Simulation summary

crystal & symmetry & system & method & remark & result \\
\hline
orthorhombic CrOsO$_{4}$ & Pnc2, no. 30 & - & r2SCAN+U & - & K$_{0}$ 232 GPa \\
NiPd2O3 & Pnma & - & r2SCAN+U & - & ΔE$_{f}$ -0.82 eV/atom \\
cubic gallium oxide & Im-3m, no. 229 & (211) face & r²SCAN & - & surface formation energy 0.81 J/m2 \\
tetragonal Cs$_{2}$Au$_{2}$Sn & I-42d, no. 122 & - & r²SCAN & - & ρ$_{calc}$ 6.86 g/cm^3; E$_{compound}$ − E$_{competing}$ phases -19 meV per atom; atomization energy per atom 2.70 eV/atom \\
monoclinic As$_{4}$Te$_{4}$ & P2$_{1}$/c, no. 14 & (111) face & r2SCAN+rVV10 & - & ionization energy 5.17 eV \\
MoCo3Ni3 & P21/m & - & r²SCAN & - & ρ$_{calc}$ 9.52 g/cm^3; E$_{compound}$ − E$_{competing}$ phases 34 meV per atom; atomization energy per atom 4.82 eV/atom; Fermi-level density of states 0.71 per eV per atom \\
monoclinic Fe$_{2}$ScSbS$_{5}$ & P2$_{1}$/c, no. 14 & - & r2SCAN+rVV10 & - & ρ$_{calc}$ 4.21 g/cm^3; E$_{compound}$ − E$_{competing}$ phases 104 meV per atom; atomization energy per atom 4.44 eV/atom \\
tetragonal Eu$_{3}$Dy$_{2}$Si$_{3}$ & P4/mbm, no. 127 & - & r²SCAN & 4f moments left out; the magnetic order is undecided & magnetic moment per atom 1.87 μ_B/atom \\